First-principles data

At the r2SCAN meta-GGA level, PtAu [P-6m2] (-0.5% uniaxial strain along [0001]) shows an average volume per atom of 16.4 A^3/atom.